DFT results

crystal; case; theory; result
Fe(NH3)2(OH)(H2O)2⁺ (aq); trigonal bipyramidal, quintet; ωB97M-V/SMD//B3LYP-D4 with no outer waters; "WBI(Fe–NH3) 0.22; Wiberg index W_Fe–OH 0.40; Fe–O(H2O) WBI 0.12"
aqueous-phase [Fe(NH3)4(H2O)2]3+; octahedral, S = 5/2; ωB97M-V/SMD//B3LYP-D4 with no outer waters; "WBI(Fe–NH3) 0.28; Fe–O(H2O) WBI 0.23"